| crystal | system | functional | remark | segregation energy from substitutional solution in bulk iridium (negative when the solute is bound) [eV] |
|---|---|---|---|---|
| Ru at the Σ9 (114)[1-10] symmetric tilt grain boundary in fcc Ir | substituting on the most open Ir site, one solute atom per 1.25 nm² | r²SCAN | this method missed its lab check | 0.06 |